rev-vdW-DF2//r²SCAN+rVV10 run on (2×1) Ge(100) with one fluorine atom chemisorbed on each atom of the surface dimers, etch step (*Ge)2(*GeF)GeF + Cl2(g) → (*Ge)2GeClF + *GeClF (Cl2 breaking the Ge-Ge dimer bond), 1.28 nm² cell (remark: not checked against measurements) finished: binding energy of the reactant to the surface (negative if bound) = -0.24 eV, ΔE (separated reactants → product) = -3.16 eV
RPBE//r²SCAN+rVV10 run on α-cristobalite SiO₂(101) with 4.9 × 10¹⁴ OCH₃ cm⁻², etch step (*O)3Si(OCH3) + HF(g) → (*O)3SiF + CH3OH(g) (HF replacing OCH3), 1.63 nm² cell (remark: not checked against measurements) finished: binding energy of the reactant to the surface (negative if bound) = -0.15 eV, net energy change from isolated reactants to isolated products = -0.57 eV, ΔE (separated reactants → adsorbed products) = -0.46 eV, desorption energy of the gas-phase product = -0.12 eV
RPBE//r²SCAN+rVV10 run on (2×1) Si(100) with one chlorine atom chemisorbed on each atom of the surface dimers, etch step (*Si)2(*SiCl)SiCl + ClF3(g) → (*Si)2SiClF + *SiCl(ClF2) (ClF3 breaking the Si-Si dimer bond), 1.18 nm² cell (remark: not checked against measurements) finished: binding energy of the reactant to the surface (negative if bound) = 0.54 eV, ΔE (separated reactants → product) = -0.15 eV, reaction energy from separated reactants to product at the most favorable site found = -2.00 eV
rev-vdW-DF2//r²SCAN+rVV10 run on β-Si3N4(0001) with 6.0 NH2 and 6.0 NH per nm², reaction N-H* + HfBr4 → N-HfBr3* + HBr (first ligand exchange), 1.50 nm² cell (remark: not checked against measurements) finished: binding energy before reaction (negative if bound) = -0.99 eV
rev-vdW-DF2//r²SCAN+rVV10 run on hydroxylated α-Al₂O₃(0001) (15.3 bridging OH nm⁻²), reaction O-H* + LaCp3 → O-La(C5H5)2* + CpH (first ligand exchange), 1.37 nm² cell (remark: not checked against measurements; a ligand has slipped in that state) finished: initial-state adsorption energy ΔE_ads (negative if energetically favourable) = -1.28 eV